Relaxed structures from a DFT study of the etch step (*O)Si(OH)3 + H2O(g) → *OH + Si(OH)4(g) (H2O breaking the last Si-O back bond; once the site has reacted with 2 H2O) on α-cristobalite SiO2(101) with 4.9 NH2 per nm²

They can include metastable forms, forms that only their symmetry keeps from distorting, and reference structures, such as a clean host or a free molecule. Many lattices were held, and may come from another functional. Learned potentials proposed many of the starting structures, and made any amorphous part.

A slab (29 H, 7 N, 60 O and 32 Si atoms), relaxed in r2SCAN+rVV10 with the first 40 atoms held:
128
Lattice="12.8567 0 0 -2.0524 12.6918 0 0 0 25" pbc="T T F"
H 7.08 2.814 6
H 3.353 5.987 6
H -0.375 9.16 6
H 8.755 12.333 6
H 1.73 0.184 6.474
H 10.859 3.357 6.474
H 7.132 6.53 6.474
H 3.405 9.703 6.474
O 5.86 1.102 7.332
O 2.133 4.275 7.332
O 11.262 7.448 7.332
O 7.535 10.621 7.332
Si 6.589 2.542 7.355
Si 2.862 5.715 7.355
Si -0.866 8.888 7.355
Si 8.264 12.061 7.355
Si 2.254 0.295 7.843
O 9.267 0.518 7.774
Si 11.383 3.467 7.843
O 5.539 3.691 7.774
Si 7.656 6.64 7.843
O 1.812 6.864 7.774
Si 3.929 9.813 7.843
O 10.941 10.037 7.774
O 0 2.816 7.898
O 9.129 5.989 7.898
O 5.402 9.162 7.898
O 1.675 12.335 7.898
Si 5.232 0.017 8.345
O 2.383 1.84 8.29
Si 1.505 3.19 8.345
O 11.512 5.013 8.29
Si 10.634 6.363 8.345
O 7.785 8.186 8.29
Si 6.907 9.536 8.345
O 4.058 11.358 8.29
O 7.806 2.577 8.414
O 4.078 5.75 8.414
O 0.351 8.923 8.414
O 9.481 12.096 8.414
Si 5.376 4.892 8.848
Si 10.785 11.242 8.846
Si 9.104 1.716 8.861
O 10.408 2.673 8.868
O 6.683 5.844 8.869
Si 1.651 8.066 8.851
O 2.956 9.02 8.867
O -0.773 12.201 8.866
O 5.239 0.714 9.79
O 1.543 3.822 9.826
O 10.648 6.997 9.832
O 6.899 10.174 9.829
O 5.158 4.313 10.343
O 10.631 10.658 10.343
O 8.924 1.142 10.369
O 1.457 7.503 10.353
Si 4.595 0.466 11.239
Si 0.941 3.612 11.303
Si 10.085 6.761 11.323
O 5.767 8.349 11.332
Si 6.358 9.864 11.317
O 1.894 11.679 11.26
O 0.148 2.203 11.355
O 9.288 5.357 11.364
O 3.467 1.566 11.598
O -0.066 4.827 11.629
O 9.057 7.939 11.731
O 5.203 10.915 11.733
Si 5.756 4.394 11.841
Si 2.065 7.664 11.845
Si -1.631 10.854 11.836
Si 9.511 1.33 11.87
O 7.244 3.771 11.892
O 3.544 7.02 11.923
H 6.658 0.389 11.971
O 10.969 0.637 12.014
O -0.156 10.227 12.004
O 9.669 2.896 12.248
O 5.798 0.69 12.305
O 2.196 9.213 12.295
O -1.546 12.411 12.259
Si 12.495 1.08 12.403
O 2.146 3.651 12.388
Si 8.739 4.216 12.37
O 5.848 5.915 12.385
O 11.301 6.806 12.386
Si 5.071 7.337 12.385
O 7.594 10.011 12.362
Si 1.384 10.612 12.367
H 5.173 11.168 12.678
Si 3.397 2.693 12.774
O 4.789 3.535 12.824
Si -0.245 5.941 12.8
Si 8.89 9.145 12.8
O 10.225 10.057 12.823
O 8.504 0.605 12.902
O 1.078 6.881 12.868
H 6.27 2.101 13.876
N 1.7 11.313 13.895
H 8.729 11.877 13.883
N -0.151 1.688 13.979
N 8.852 4.79 13.976
N 5.256 7.999 13.953
H 1.401 12.277 14.044
H -0.374 2.668 14.137
H 8.397 5.679 14.148
H 4.94 8.951 14.102
H 3.923 11.908 14.24
N 3.178 1.95 14.288
N -0.506 5.212 14.312
Si 7.786 0.59 14.383
N 8.602 8.716 14.428
O 4.886 11.864 14.378
H 2.21 1.816 14.568
O 6.877 1.921 14.608
H 11.387 5.087 14.6
H 7.662 8.388 14.63
H 12.351 1.118 14.739
H 8.547 4.126 14.682
H 4.948 7.426 14.729
H 1.492 10.765 14.719
O 8.856 11.754 14.835
H 9.298 8.185 14.933
H 8.808 10.784 14.946
H 3.759 2.23 15.065
H 0.103 5.406 15.091
H 7.578 12.689 15.455
O 8.872 0.614 15.565

A slab (29 H, 7 N, 60 O and 32 Si atoms), relaxed in r2SCAN+rVV10 with the first 40 atoms held:
128
Lattice="12.8567 0 0 -2.0524 12.6918 0 0 0 25" pbc="T T F"
H 7.08 2.814 6
H 3.353 5.987 6
H -0.375 9.16 6
H 8.755 12.333 6
H 1.73 0.184 6.474
H 10.859 3.357 6.474
H 7.132 6.53 6.474
H 3.405 9.703 6.474
O 5.86 1.102 7.332
O 2.133 4.275 7.332
O 11.262 7.448 7.332
O 7.535 10.621 7.332
Si 6.589 2.542 7.355
Si 2.862 5.715 7.355
Si -0.866 8.888 7.355
Si 8.264 12.061 7.355
Si 2.254 0.295 7.843
O 9.267 0.518 7.774
Si 11.383 3.467 7.843
O 5.539 3.691 7.774
Si 7.656 6.64 7.843
O 1.812 6.864 7.774
Si 3.929 9.813 7.843
O 10.941 10.037 7.774
O 0 2.816 7.898
O 9.129 5.989 7.898
O 5.402 9.162 7.898
O 1.675 12.335 7.898
Si 5.232 0.017 8.345
O 2.383 1.84 8.29
Si 1.505 3.19 8.345
O 11.512 5.013 8.29
Si 10.634 6.363 8.345
O 7.785 8.186 8.29
Si 6.907 9.536 8.345
O 4.058 11.358 8.29
O 7.806 2.577 8.414
O 4.078 5.75 8.414
O 0.351 8.923 8.414
O 9.481 12.096 8.414
Si 9.105 1.72 8.846
Si 5.376 4.89 8.849
Si 1.651 8.065 8.849
Si 10.779 11.24 8.849
O 10.408 2.677 8.864
O 6.68 5.845 8.868
O 2.954 9.019 8.868
O -0.77 12.19 8.867
O 5.294 0.643 9.833
O 1.553 3.829 9.823
O 10.643 7.012 9.827
O 6.898 10.165 9.829
O 8.921 1.135 10.335
O 5.163 4.292 10.334
O 1.453 7.482 10.344
O 10.575 10.675 10.35
Si 4.67 0.441 11.302
O 0.154 2.183 11.31
Si 0.946 3.594 11.294
O 9.211 5.428 11.342
Si 10.056 6.806 11.315
Si 6.302 9.877 11.297
O 5.714 8.365 11.37
O 1.907 11.674 11.359
O 3.538 1.572 11.565
O -0.075 4.797 11.628
O 5.138 10.949 11.613
O 9.074 8.024 11.715
Si 9.522 1.359 11.818
Si 5.756 4.38 11.835
Si 2.044 7.636 11.842
Si -1.703 10.866 11.847
O 7.242 3.75 11.899
O 3.524 7.003 11.943
O 10.967 0.654 11.986
O -0.235 10.196 11.959
O 9.703 2.942 12.132
H 6.737 0.55 12.302
Si 8.742 4.229 12.318
O 5.871 5.911 12.34
O 2.137 9.193 12.282
O -1.551 12.418 12.274
Si 12.485 1.089 12.379
O 2.135 3.602 12.393
O 11.274 6.784 12.379
Si 5.058 7.308 12.403
O 7.523 10.045 12.355
Si 1.29 10.569 12.354
O 5.776 0.636 12.474
H 4.706 10.859 12.483
Si 3.418 2.673 12.759
O 4.765 3.576 12.83
Si -0.273 5.917 12.787
Si 8.825 9.197 12.815
O 8.447 0.734 12.851
O 1.049 6.858 12.86
O 10.153 10.126 12.882
H 8.698 0.037 13.495
N -0.159 1.746 13.939
N 8.904 4.78 13.934
N 5.238 7.89 14
N 1.487 11.183 13.957
H -0.349 2.739 14.066
H 8.462 5.671 14.135
H 1.35 12.191 14.069
H 4.77 8.771 14.214
H 3.14 10.831 14.212
N 3.185 1.889 14.256
N -0.53 5.182 14.302
O 4.133 10.647 14.275
H 6.189 0.751 14.373
N 8.44 8.696 14.394
H 7.525 8.266 14.513
H 2.217 1.817 14.556
H 11.359 5.083 14.587
H 12.35 1.223 14.731
H 8.653 4.117 14.658
H 5.023 7.22 14.729
H 0.976 10.703 14.689
H 6.989 10.777 14.664
O 6.533 11.618 14.825
H 3.803 2.095 15.027
H 9.135 8.306 15.012
H 0.073 5.408 15.078
O 6.464 0.449 15.258
Si 4.955 11.616 15.295
O 4.802 11.006 16.798
H 5.278 11.451 17.501

A slab (29 H, 7 N, 60 O and 32 Si atoms), relaxed in r2SCAN+rVV10 with the first 40 atoms held:
128
Lattice="12.8567 0 0 -2.0524 12.6918 0 0 0 25" pbc="T T F"
H 7.08 2.814 6
H 3.353 5.987 6
H -0.375 9.16 6
H 8.755 12.333 6
H 1.73 0.184 6.474
H 10.859 3.357 6.474
H 7.132 6.53 6.474
H 3.405 9.703 6.474
O 5.86 1.102 7.332
O 2.133 4.275 7.332
O 11.262 7.448 7.332
O 7.535 10.621 7.332
Si 6.589 2.542 7.355
Si 2.862 5.715 7.355
Si -0.866 8.888 7.355
Si 8.264 12.061 7.355
Si 2.254 0.295 7.843
O 9.267 0.518 7.774
Si 11.383 3.467 7.843
O 5.539 3.691 7.774
Si 7.656 6.64 7.843
O 1.812 6.864 7.774
Si 3.929 9.813 7.843
O 10.941 10.037 7.774
O 0 2.816 7.898
O 9.129 5.989 7.898
O 5.402 9.162 7.898
O 1.675 12.335 7.898
Si 5.232 0.017 8.345
O 2.383 1.84 8.29
Si 1.505 3.19 8.345
O 11.512 5.013 8.29
Si 10.634 6.363 8.345
O 7.785 8.186 8.29
Si 6.907 9.536 8.345
O 4.058 11.358 8.29
O 7.806 2.577 8.414
O 4.078 5.75 8.414
O 0.351 8.923 8.414
O 9.481 12.096 8.414
Si 5.375 4.891 8.85
Si 10.784 11.242 8.85
Si 9.103 1.718 8.852
O 10.408 2.673 8.867
O 6.683 5.843 8.868
Si 1.652 8.066 8.851
O 2.956 9.019 8.867
O -0.772 12.198 8.867
O 5.242 0.693 9.803
O 1.551 3.837 9.82
O 10.658 6.987 9.835
O 6.906 10.171 9.828
O 8.905 1.138 10.348
O 5.157 4.312 10.345
O 1.458 7.499 10.353
O 10.625 10.674 10.357
Si 4.598 0.464 11.258
O 0.195 2.195 11.343
Si 0.958 3.62 11.298
Si 10.083 6.77 11.324
O 5.755 8.336 11.309
Si 6.336 9.856 11.303
O 1.871 11.688 11.297
O 9.264 5.378 11.384
O 3.473 1.578 11.592
O -0.073 4.816 11.63
O 9.086 7.985 11.696
O 5.164 10.894 11.692
Si 9.52 1.323 11.834
Si 5.751 4.395 11.845
O 10.987 0.659 11.933
O 7.238 3.769 11.898
O 3.534 7.021 11.94
Si 2.055 7.663 11.85
Si -1.655 10.868 11.857
H 6.669 0.459 12.013
O -0.187 10.228 12.032
O 9.661 2.89 12.227
O 5.786 0.692 12.343
O 2.169 9.212 12.298
O -1.559 12.418 12.309
Si 12.486 1.099 12.388
O 2.159 3.672 12.384
Si 8.735 4.209 12.37
O 5.843 5.917 12.386
O 11.293 6.798 12.395
Si 5.067 7.339 12.38
O 7.55 9.998 12.372
Si 1.359 10.61 12.392
H 5.133 11.154 12.635
O 8.515 0.567 12.84
Si 3.4 2.7 12.772
O 4.786 3.547 12.837
Si -0.252 5.93 12.801
Si 8.858 9.153 12.795
O 1.066 6.875 12.868
O 10.175 10.106 12.861
N 5.269 8.014 13.942
N 1.676 11.291 13.927
N -0.209 1.743 13.957
H 6.395 1.978 14.025
N 8.856 4.755 13.986
H -0.378 2.74 14.073
H 5.013 8.987 14.075
H 1.405 12.262 14.08
H 8.371 5.623 14.185
N 3.165 1.942 14.28
N -0.506 5.188 14.31
O 4.981 11.759 14.346
H 4.017 11.858 14.271
Si 7.934 0.456 14.37
N 8.561 8.626 14.398
H 2.191 1.799 14.536
H 7.614 8.283 14.547
H 9.652 11.412 14.512
H 11.384 5.064 14.594
H 12.239 1.24 14.736
O 7.048 1.781 14.712
H 8.589 4.066 14.683
H 4.918 7.475 14.724
H 1.46 10.743 14.749
H 9.242 8.029 14.85
H 3.705 2.259 15.072
H 0.087 5.416 15.093
H 8.791 10.433 15.258
O 9.098 11.364 15.303
H 7.784 12.43 15.38
O 9.105 0.396 15.457

A slab (29 H, 7 N, 60 O and 32 Si atoms), relaxed in r2SCAN+rVV10 with the first 40 atoms held:
128
Lattice="12.8567 0 0 -2.0524 12.6918 0 0 0 25" pbc="T T F"
H 7.08 2.814 6
H 3.353 5.987 6
H -0.375 9.16 6
H 8.755 12.333 6
H 1.73 0.184 6.474
H 10.859 3.357 6.474
H 7.132 6.53 6.474
H 3.405 9.703 6.474
O 5.86 1.102 7.332
O 2.133 4.275 7.332
O 11.262 7.448 7.332
O 7.535 10.621 7.332
Si 6.589 2.542 7.355
Si 2.862 5.715 7.355
Si -0.866 8.888 7.355
Si 8.264 12.061 7.355
Si 2.254 0.295 7.843
O 9.267 0.518 7.774
Si 11.383 3.467 7.843
O 5.539 3.691 7.774
Si 7.656 6.64 7.843
O 1.812 6.864 7.774
Si 3.929 9.813 7.843
O 10.941 10.037 7.774
O 0 2.816 7.898
O 9.129 5.989 7.898
O 5.402 9.162 7.898
O 1.675 12.335 7.898
Si 5.232 0.017 8.345
O 2.383 1.84 8.29
Si 1.505 3.19 8.345
O 11.512 5.013 8.29
Si 10.634 6.363 8.345
O 7.785 8.186 8.29
Si 6.907 9.536 8.345
O 4.058 11.358 8.29
O 7.806 2.577 8.414
O 4.078 5.75 8.414
O 0.351 8.923 8.414
O 9.481 12.096 8.414
Si 1.65 8.067 8.85
Si 9.103 1.718 8.858
O 10.408 2.671 8.867
Si 5.376 4.892 8.852
O 6.682 5.844 8.868
O 2.956 9.019 8.867
Si 10.783 11.239 8.854
O -0.773 12.196 8.866
O 5.228 0.706 9.794
O 1.549 3.85 9.814
O 10.672 6.999 9.824
O 6.913 10.174 9.826
O 8.901 1.158 10.368
O 5.174 4.315 10.353
O 1.444 7.511 10.353
O 10.626 10.665 10.361
Si 4.574 0.481 11.242
O 0.175 2.233 11.338
Si 0.948 3.651 11.293
Si 10.078 6.808 11.307
O 5.721 8.364 11.311
Si 6.339 9.868 11.3
O 1.837 11.709 11.281
O 9.258 5.415 11.37
O 3.465 1.601 11.592
O -0.072 4.858 11.618
O 9.09 8.043 11.631
O 5.181 10.942 11.656
Si 2.036 7.685 11.849
H 6.644 0.422 11.899
Si 9.518 1.364 11.854
Si 5.747 4.421 11.862
O 3.511 7.037 11.937
Si -1.675 10.886 11.867
O 10.983 0.706 11.961
O 7.237 3.81 11.964
O -0.207 10.241 12.073
O 5.799 0.687 12.296
O 9.637 2.928 12.251
O 2.164 9.24 12.285
O -1.557 12.445 12.262
Si 12.498 1.127 12.395
O 2.159 3.707 12.37
Si 8.742 4.273 12.395
O 5.814 5.944 12.392
O 11.283 6.834 12.382
Si 5.039 7.364 12.383
O 7.537 9.992 12.384
Si 1.343 10.631 12.385
H 5.076 11.134 12.606
Si 3.386 2.726 12.769
O 4.783 3.556 12.848
Si -0.268 5.963 12.796
Si 8.858 9.146 12.798
O 8.528 0.598 12.886
O 1.047 6.915 12.877
O 10.146 10.145 12.887
N 5.225 8.044 13.943
N 1.707 11.33 13.91
N -0.129 1.737 13.962
H 6.312 2.096 14.009
N 8.919 4.88 13.975
H -0.35 2.712 14.142
H 8.734 5.867 14.133
H 4.937 9.006 14.083
H 1.395 12.291 14.062
H 3.854 11.86 14.168
Si 7.773 0.472 14.309
N 3.141 1.953 14.269
N -0.521 5.21 14.3
N 8.628 8.408 14.315
O 4.817 11.791 14.325
H 2.156 1.791 14.483
H 9.737 11.349 14.47
H 11.363 5.079 14.563
H 7.654 8.292 14.58
H 12.407 1.126 14.711
O 6.946 1.82 14.687
H 8.555 4.322 14.737
H 4.91 7.488 14.727
H 1.493 10.781 14.734
H 3.625 2.315 15.078
H 0.042 5.483 15.09
H 9.178 8.731 15.098
O 9.57 11.91 15.24
H 8.641 12.181 15.163
O 8.956 0.272 15.423
H 8.677 0.032 16.31

A slab (29 H, 7 N, 60 O and 32 Si atoms), relaxed in r2SCAN+rVV10 with the first 40 atoms held:
128
Lattice="12.8567 0 0 -2.0524 12.6918 0 0 0 25" pbc="T T F"
H 7.08 2.814 6
H 3.353 5.987 6
H -0.375 9.16 6
H 8.755 12.333 6
H 1.73 0.184 6.474
H 10.859 3.357 6.474
H 7.132 6.53 6.474
H 3.405 9.703 6.474
O 5.86 1.102 7.332
O 2.133 4.275 7.332
O 11.262 7.448 7.332
O 7.535 10.621 7.332
Si 6.589 2.542 7.355
Si 2.862 5.715 7.355
Si -0.866 8.888 7.355
Si 8.264 12.061 7.355
Si 2.254 0.295 7.843
O 9.267 0.518 7.774
Si 11.383 3.467 7.843
O 5.539 3.691 7.774
Si 7.656 6.64 7.843
O 1.812 6.864 7.774
Si 3.929 9.813 7.843
O 10.941 10.037 7.774
O 0 2.816 7.898
O 9.129 5.989 7.898
O 5.402 9.162 7.898
O 1.675 12.335 7.898
Si 5.232 0.017 8.345
O 2.383 1.84 8.29
Si 1.505 3.19 8.345
O 11.512 5.013 8.29
Si 10.634 6.363 8.345
O 7.785 8.186 8.29
Si 6.907 9.536 8.345
O 4.058 11.358 8.29
O 7.806 2.577 8.414
O 4.078 5.75 8.414
O 0.351 8.923 8.414
O 9.481 12.096 8.414
Si 9.102 1.719 8.848
Si 5.375 4.892 8.847
Si 10.782 11.241 8.85
O 10.408 2.673 8.866
O 6.682 5.843 8.867
Si 1.652 8.066 8.851
O 2.957 9.018 8.867
O -0.772 12.195 8.867
O 5.265 0.668 9.82
O 1.541 3.829 9.824
O 10.677 6.991 9.83
O 6.911 10.165 9.832
O 8.9 1.141 10.345
O 5.148 4.313 10.337
O 1.458 7.497 10.352
O 10.598 10.679 10.356
Si 4.6 0.448 11.271
O 0.161 2.185 11.336
Si 0.935 3.605 11.297
Si 10.072 6.788 11.305
O 5.738 8.35 11.321
Si 6.332 9.864 11.306
O 1.841 11.686 11.302
O 9.215 5.421 11.354
O 3.479 1.588 11.553
O -0.092 4.809 11.625
O 9.09 8.025 11.639
O 5.173 10.921 11.682
Si 9.516 1.374 11.819
Si 5.736 4.393 11.839
O 7.225 3.764 11.875
Si 2.041 7.664 11.853
Si -1.675 10.869 11.853
O 10.952 0.658 11.961
O 3.522 7.024 11.956
O -0.214 10.212 12.003
H 6.649 0.676 12.144
O 9.689 2.948 12.157
Si 8.717 4.232 12.329
O 2.145 9.212 12.305
O -1.582 12.418 12.308
O 5.724 0.626 12.428
Si 12.46 1.096 12.395
O 2.121 3.636 12.398
O 5.847 5.921 12.37
O 11.264 6.788 12.398
Si 5.06 7.336 12.382
O 7.539 10.007 12.388
Si 1.323 10.606 12.391
H 5.158 11.226 12.604
Si 3.394 2.686 12.754
O 4.747 3.577 12.821
Si -0.272 5.925 12.792
Si 8.853 9.152 12.773
O 8.463 0.72 12.859
O 1.044 6.871 12.861
O 10.165 10.105 12.871
N 1.582 11.282 13.931
N -0.25 1.753 13.961
N 8.834 4.756 13.957
N 5.272 7.997 13.952
H -0.361 2.762 14.051
H 5.001 8.966 14.089
H 1.342 12.262 14.077
H 8.287 5.586 14.164
H 4.154 12.066 14.216
N 3.155 1.917 14.256
N -0.523 5.185 14.305
N 8.558 8.534 14.348
Si 8.16 0.437 14.435
H 7.596 8.22 14.479
O 5.071 11.852 14.461
H 2.191 1.841 14.567
H 8.569 4.031 14.618
H 11.367 5.065 14.59
H 12.098 1.299 14.711
H 4.91 7.451 14.724
H 9.212 7.855 14.719
H 1.371 10.738 14.755
H 9.909 11.154 14.826
O 7.466 1.814 14.999
H 3.779 2.141 15.016
H 0.07 5.423 15.085
O 9.462 0.176 15.322
H 8.914 10.116 15.291
H 8.032 12.094 15.332
O 9.245 11.019 15.515
H 7.447 1.866 15.958

A slab (29 H, 7 N, 60 O and 32 Si atoms), relaxed in r2SCAN+rVV10 with the first 40 atoms held:
128
Lattice="12.8567 0 0 -2.0524 12.6918 0 0 0 25" pbc="T T F"
H 7.08 2.814 6
H 3.353 5.987 6
H -0.375 9.16 6
H 8.755 12.333 6
H 1.73 0.184 6.474
H 10.859 3.357 6.474
H 7.132 6.53 6.474
H 3.405 9.703 6.474
O 5.86 1.102 7.332
O 2.133 4.275 7.332
O 11.262 7.448 7.332
O 7.535 10.621 7.332
Si 6.589 2.542 7.355
Si 2.862 5.715 7.355
Si -0.866 8.888 7.355
Si 8.264 12.061 7.355
Si 2.254 0.295 7.843
O 9.267 0.518 7.774
Si 11.383 3.467 7.843
O 5.539 3.691 7.774
Si 7.656 6.64 7.843
O 1.812 6.864 7.774
Si 3.929 9.813 7.843
O 10.941 10.037 7.774
O 0 2.816 7.898
O 9.129 5.989 7.898
O 5.402 9.162 7.898
O 1.675 12.335 7.898
Si 5.232 0.017 8.345
O 2.383 1.84 8.29
Si 1.505 3.19 8.345
O 11.512 5.013 8.29
Si 10.634 6.363 8.345
O 7.785 8.186 8.29
Si 6.907 9.536 8.345
O 4.058 11.358 8.29
O 7.806 2.577 8.414
O 4.078 5.75 8.414
O 0.351 8.923 8.414
O 9.481 12.096 8.414
Si 10.784 11.242 8.849
Si 9.103 1.718 8.852
O 10.408 2.674 8.867
Si 5.375 4.891 8.85
O 6.683 5.842 8.869
Si 1.652 8.066 8.852
O 2.956 9.019 8.867
O -0.772 12.198 8.867
O 5.242 0.695 9.802
O 1.548 3.836 9.82
O 10.658 6.985 9.836
O 6.905 10.171 9.829
O 8.904 1.139 10.348
O 5.158 4.312 10.346
O 1.458 7.5 10.354
O 10.628 10.675 10.357
Si 4.595 0.465 11.255
Si 0.955 3.624 11.3
Si 10.082 6.773 11.325
O 5.754 8.335 11.31
Si 6.335 9.856 11.304
O 1.867 11.69 11.29
O 0.188 2.202 11.35
O 9.263 5.381 11.39
O 3.47 1.579 11.591
O -0.072 4.823 11.631
O 9.087 7.99 11.692
O 5.163 10.893 11.696
Si 9.517 1.323 11.834
Si 5.75 4.395 11.847
O 10.983 0.659 11.935
O 7.238 3.771 11.903
O 3.532 7.023 11.944
Si 2.054 7.666 11.851
Si -1.655 10.872 11.857
H 6.664 0.455 12.012
O -0.188 10.232 12.038
O 9.66 2.89 12.226
O 5.782 0.691 12.341
O 2.169 9.215 12.298
O -1.56 12.422 12.309
Si 12.481 1.1 12.391
O 2.158 3.675 12.383
Si 8.735 4.209 12.374
O 5.84 5.916 12.388
O 11.292 6.804 12.398
Si 5.066 7.34 12.382
O 7.548 9.997 12.376
Si 1.36 10.614 12.389
H 5.133 11.153 12.639
O 8.508 0.57 12.84
Si 3.398 2.701 12.771
O 4.786 3.544 12.839
Si -0.253 5.936 12.802
Si 8.858 9.154 12.796
O 1.065 6.881 12.871
O 10.171 10.112 12.859
N 5.273 8.013 13.943
N 1.685 11.298 13.921
N -0.217 1.74 13.962
H 6.385 1.993 14.015
N 8.861 4.749 13.992
H -0.389 2.737 14.081
H 5.013 8.984 14.081
H 1.408 12.268 14.076
H 8.379 5.618 14.195
N 3.156 1.942 14.277
N -0.507 5.194 14.311
H 4.008 11.863 14.263
Si 7.92 0.467 14.368
N 8.57 8.621 14.397
H 9.613 11.427 14.446
O 4.972 11.768 14.35
H 2.181 1.797 14.527
H 11.384 5.07 14.595
H 7.624 8.278 14.552
H 12.234 1.232 14.739
O 7.033 1.793 14.704
H 8.593 4.059 14.688
H 4.93 7.47 14.726
H 1.478 10.748 14.744
H 9.254 8.023 14.842
H 3.693 2.254 15.073
H 0.089 5.416 15.093
H 8.803 10.471 15.269
O 9.1 11.403 15.266
H 7.777 12.46 15.372
O 9.09 0.416 15.458

A slab (27 H, 7 N, 59 O and 32 Si atoms), relaxed in r2SCAN+rVV10 with the first 40 atoms held:
125
Lattice="12.8567 0 0 -2.0524 12.6918 0 0 0 25" pbc="T T F"
H 7.08 2.814 6
H 3.353 5.987 6
H -0.375 9.16 6
H 8.755 12.333 6
H 1.73 0.184 6.474
H 10.859 3.357 6.474
H 7.132 6.53 6.474
H 3.405 9.703 6.474
O 5.86 1.102 7.332
O 2.133 4.275 7.332
O 11.262 7.448 7.332
O 7.535 10.621 7.332
Si 6.589 2.542 7.355
Si 2.862 5.715 7.355
Si -0.866 8.888 7.355
Si 8.264 12.061 7.355
Si 2.254 0.295 7.843
O 9.267 0.518 7.774
Si 11.383 3.467 7.843
O 5.539 3.691 7.774
Si 7.656 6.64 7.843
O 1.812 6.864 7.774
Si 3.929 9.813 7.843
O 10.941 10.037 7.774
O 0 2.816 7.898
O 9.129 5.989 7.898
O 5.402 9.162 7.898
O 1.675 12.335 7.898
Si 5.232 0.017 8.345
O 2.383 1.84 8.29
Si 1.505 3.19 8.345
O 11.512 5.013 8.29
Si 10.634 6.363 8.345
O 7.785 8.186 8.29
Si 6.907 9.536 8.345
O 4.058 11.358 8.29
O 7.806 2.577 8.414
O 4.078 5.75 8.414
O 0.351 8.923 8.414
O 9.481 12.096 8.414
Si 9.102 1.718 8.854
O 10.409 2.67 8.868
Si 5.377 4.891 8.852
O 6.682 5.844 8.868
Si 1.65 8.067 8.85
O 2.956 9.019 8.868
Si 10.783 11.238 8.856
O -0.773 12.197 8.866
O 5.235 0.701 9.799
O 1.555 3.844 9.816
O 10.678 7.001 9.823
O 6.906 10.171 9.83
O 8.891 1.154 10.359
O 5.177 4.311 10.352
O 1.443 7.505 10.352
O 10.623 10.672 10.364
Si 4.594 0.461 11.251
Si 0.969 3.631 11.298
Si 10.084 6.793 11.304
O 5.725 8.353 11.31
Si 6.353 9.854 11.31
O 1.862 11.687 11.281
O 0.224 2.199 11.35
O 9.277 5.392 11.35
O 3.483 1.577 11.611
O -0.067 4.82 11.631
O 9.083 8.011 11.638
O 5.2 10.924 11.703
Si 9.529 1.354 11.834
Si 2.041 7.668 11.847
H 6.66 0.372 11.936
O 10.993 0.688 11.902
O 7.252 3.798 11.95
Si 5.762 4.41 11.857
O 3.517 7.018 11.925
Si -1.671 10.86 11.874
O -0.193 10.229 12.044
O 9.659 2.916 12.235
O 5.813 0.662 12.313
O 2.169 9.218 12.297
O -1.559 12.418 12.298
Si 12.492 1.098 12.38
O 2.181 3.694 12.373
Si 8.758 4.257 12.38
O 5.825 5.933 12.39
O 11.292 6.813 12.377
Si 5.043 7.349 12.377
O 7.556 9.971 12.386
Si 1.351 10.613 12.381
H 5.149 11.135 12.653
Si 3.408 2.713 12.775
O 4.806 3.541 12.847
Si -0.263 5.941 12.794
Si 8.874 9.124 12.804
O 8.555 0.595 12.879
O 1.056 6.887 12.873
O 10.178 10.087 12.882
N 5.216 8.024 13.941
N 1.689 11.309 13.911
N -0.219 1.742 13.953
H 6.392 2.126 13.97
N 8.932 4.863 13.962
H -0.384 2.742 14.061
H 8.734 5.849 14.114
H 4.892 8.973 14.085
H 1.389 12.273 14.062
H 3.938 11.924 14.215
Si 7.857 0.517 14.336
N 3.156 1.962 14.286
N -0.523 5.192 14.302
N 8.628 8.375 14.316
O 4.892 11.841 14.401
H 2.176 1.812 14.518
H 11.358 5.069 14.557
H 7.656 8.287 14.593
H 12.175 1.244 14.704
O 7.023 1.878 14.662
H 8.548 4.304 14.714
H 4.914 7.451 14.719
H 1.474 10.759 14.732
H 3.662 2.315 15.085
H 0.033 5.473 15.095
H 9.21 8.646 15.094
O 9.056 0.364 15.427
H 8.809 0 16.279
